PET-OMat-S (machine-learned potential) gives Ta3As5 (Pmmm) a lowest optical phonon at the zone centre (negative if imaginary) of -82.68 cm⁻¹.
MACE-MPA-0 (machine-learned potential) gives NbAuAg2O4 (P-6m2, no. 187) a lowest optical phonon at the zone centre (negative if imaginary) of -135.4 cm⁻¹.
DFT-PBE predicts that Mg2CdZnS4 (P4mm) has a lowest optical phonon at the zone centre (negative if imaginary) of -66.39 cm⁻¹, a mean electronic relative permittivity of 7.287 and a long-wavelength refractive index (mean over directions) of 2.700.
PET-OMat-S (machine-learned potential) predicts that Al3GaN4 (Pm-3m) (at 16 GPa) has a lowest optical phonon at the zone centre (negative if imaginary) of 228.2 cm⁻¹.
PET-OMat-S (machine-learned potential) gives ZnHgSe2 (R3m, no. 160) a lowest optical phonon at the zone centre (negative if imaginary) of 33.61 cm⁻¹.
DFT-PBEsol gives TlAlSb2 (P-4m2) (+1.5% shear strain between [100] and [001]) a lowest optical phonon at the zone centre (negative if imaginary) of 34.40 cm⁻¹.
DFT-PBE gives trigonal BaSi2 (-3% (0001) biaxial strain) a lowest optical phonon at the zone centre (negative if imaginary) of 135.8 cm⁻¹.
DFT-PBEsol predicts that InSc4YN6 (C2/m, no. 12) has a lowest optical phonon at the zone centre (negative if imaginary) of 133.6 cm⁻¹.
DFT (LDA) gives a nanosheet of BiSnSbTe4 (+3% in-plane biaxial strain) a lowest optical phonon at the zone centre (negative if imaginary) of 30.21 cm⁻¹.
rigid-ion Morse (force field) gives tetragonal BaTiO3 (P4mm) (+3% biaxial strain in the (110) plane, other dimensions held) (remark: doubtful) a lowest optical phonon at the zone centre (negative if imaginary) of 165.4 cm⁻¹.
PET-OMAD-S (machine-learned potential) predicts that YScInN3 (I4mm) has a lowest optical phonon at the zone centre (negative if imaginary) of 112.6 cm⁻¹.
SevenNet-0 (machine-learned potential) gives MgZnGeSe4 (C2/m) a lowest optical phonon at the zone centre (negative if imaginary) of -84.30 cm⁻¹.
DFT-PBEsol predicts that TaGaSr2O6 (I4/m, no. 87) (uniaxial strain ε = -1% along [001]) has a lowest optical phonon at the zone centre (negative if imaginary) of -45.34 cm⁻¹, a mean electronic relative permittivity of 4.554, a long-wavelength refractive index (mean over directions) of 2.134 and a birefringence (extraordinary less ordinary index) of 0.011.
DFT-PBE predicts that Li2Be2SiS (P4mm) (remark: doubtful) has a lowest optical phonon at the zone centre (negative if imaginary) of -42.83 cm⁻¹ and a mean electronic relative permittivity of 9.760.
PET-OMat-S (machine-learned potential) predicts that HfSiN2 (P-6m2, no. 187) has a lowest optical phonon at the zone centre (negative if imaginary) of 126.0 cm⁻¹.
DFT (r2SCAN) gives beta-Si3N4 (P63/m) (at 5 GPa) a lowest optical phonon at the zone centre (negative if imaginary) of 181.7 cm⁻¹.